DFT results

compound  case  functional  remark  oxygen-17 quadrupolar coupling C_Q [MHz]
non-crystalline InGaZnO$_4$  O atom (bonded to 3 In and 1 Zn; 3.90 Å from the defect) at an O vacancy holding two H (charge 0; as two H on metals; the missing O was bonded to 1 Ga and 2 Zn; nearest metals Zn at 1.5 Å, Zn at 2.7 Å, Zn at 2.8 Å, Zn at 3.5 Å and Ga at 3.5 Å)  LAK on r²SCAN geometries  such values missed their lab check; a learned potential made the glass; the structure isn't a minimum in HSE06; includes a lasting rearrangement of the glass  1.91